DFT results

formula, symmetry, system, method, remark, result
Zn12RuFe3, "Amm2, orthorhombic", -, HSE12s, not the ground state, DOS within ~0.4 eV of E_F 0.244 states/eV per atom; DOS spin polarization near E_F 1.54 %; largest on-site spin moment 3.053 μ_B
Pd4Ni, I4/mmm, "(101) surface, 8.1 Å film", PBEsol, doubtful: two programs disagree under PBEsol, magnetic moment per atom 0.45 μB per atom
VHf2S4Te2, -, "nitrogen substitutional on sulfur (next to 1 Hf and 2 V) in a sheet, 1 out of 12", r2SCAN, doubtful, electron work function 5.70 eV
LaCaSe2(001) surface, "I41/amd, tetragonal", 17.8 Å slab, HISS, -, calculated band gap 0.00 eV